* AgCsSiCl6 (P21): r²SCAN+rVV10 calculated lowest direct bandgap 3.22 eV
* thortveitite-type cadmium diarsenate: r²SCANh calculated lowest direct bandgap 4.00 eV, density 5.38 g/cm3, formation energy ΔEcp relative to the most competing phases -4 meV per atom
* InCdCl3 (Pm-3m): HSE06 calculated lowest direct bandgap 4.31 eV
* Mg2TiO4 (dimagnesium titanate) (Pnma): HSE06 calculated lowest direct bandgap 6.34 eV, density 3.41 g/cm3, formation energy ΔEcp relative to the most competing phases 64 meV per atom [experiment: Mg2TiO4 (cubic, Fd-3m): density 3520 kg/m³]
* Ga4SeS5 (P1): HSE06 calculated lowest direct bandgap 2.87 eV
* BaAg2SnS4 (I222): HSE06 calculated lowest direct bandgap 1.94 eV
* KBeF3 (potassium trifluoroberyllate) (Pm-3m): HSE06 calculated lowest direct bandgap 10.65 eV, density 3.46 g/cm3, formation energy ΔEcp relative to the most competing phases 350 meV per atom
* KFe2F5 (I4/mmm): r²SCAN+U calculated lowest direct bandgap 2.00 eV
* Sn2CsI5 (Cmmm): HSE06 calculated lowest direct bandgap 1.10 eV
* SnPbS2 (P21/m): HSE06 calculated lowest direct bandgap 1.54 eV
* TaHg2KF6 (Fm-3m): HSE06 calculated lowest direct bandgap 4.10 eV
* Ba2Si (Pnma): r²SCAN+rVV10 calculated lowest direct bandgap 0.12 eV
* ThTe2I2 (C2/m): HSE06 calculated lowest direct bandgap 1.58 eV
* WSeBr3 (C2/m): HSE06 calculated lowest direct bandgap 1.82 eV
* defect chalcopyrite HgGa2S4 (I-4): HSE06 calculated lowest direct bandgap 2.70 eV [experiment: smallest direct gap 2.84 eV]
* half-Heusler LiZnAs (F-43m): HSE06 calculated lowest direct bandgap 1.52 eV, density 4.68 g/cm3, formation energy ΔEcp relative to the most competing phases -118 meV per atom [experiment: band gap 1.5 eV (direct), density 4.58 g/cm³ (zincblende)]